DFT results

Calculations on K3ReO5 [P3121] with r2SCAN meta-GGA yield an average Bader volume per K atom of 19.6 Å^3, an average Bader volume per Re atom of 10.5 Å^3 and an average Bader volume per O atom of 17.2 Å^3.

Calculations on Hf2TiIn3 [Cmmm] with r2SCAN meta-GGA yield an average Bader volume per Hf atom of 18.6 Å^3, an average Bader volume per Ti atom of 14.1 Å^3 and an average Bader volume per In atom of 24.2 Å^3.

Calculations on Ir5Ru3 [Cmmm, orthorhombic] with r2SCAN meta-GGA yield an average Bader volume per Ru atom of 12.7 Å^3 and an average Bader volume per Ir atom of 14.7 Å^3.

With r2SCAN meta-GGA, we obtain for Ti8GaN4 [I4/m, tetragonal] an average Bader volume per Ga atom of 23.9 Å^3, an average Bader volume per Ti atom of 11.6 Å^3 and an average Bader volume per N atom of 11.3 Å^3.

Calculations on CoRbBr3 [P63/mmc, hexagonal] with r2SCAN+U+rVV10 yield an average Bader volume per Rb atom of 29.0 Å^3, an average Bader volume per Co atom of 11.2 Å^3 and an average Bader volume per Br atom of 34.9 Å^3.

Calculations on C18H13BrS [P-1] with r2SCAN+rVV10 yield an average Bader volume per C atom of 10.5 Å^3, an average Bader volume per H atom of 6.7 Å^3, an average Bader volume per S atom of 24.0 Å^3 and an average Bader volume per Br atom of 34.3 Å^3.

Calculations on Sc2SbN [P4/nmm, tetragonal] with r2SCAN meta-GGA yield an average Bader volume per Sc atom of 10.7 Å^3, an average Bader volume per Sb atom of 39.1 Å^3 and an average Bader volume per N atom of 14.4 Å^3.

With r2SCAN+rVV10, we obtain for Sr2CuAuSb2 [P-6m2] an average Bader volume per Sr atom of 19.7 Å^3, an average Bader volume per Cu atom of 20.9 Å^3, an average Bader volume per Au atom of 29.1 Å^3 and an average Bader volume per Sb atom of 35.8 Å^3.